Computed values

periclase (magnesia), Mg-site vanadium, charge +1, spin 1, about D4h symmetry, nucleus: V with 6 O at 2.02 to 2.08 Å, part of the defect and with the most spin / DFT-HSE06 (remark: not checked against measurements) / ⁵¹V quadrupolar coupling constant 8.59 MHz / quadrupolar asymmetry parameter η_Q 0.00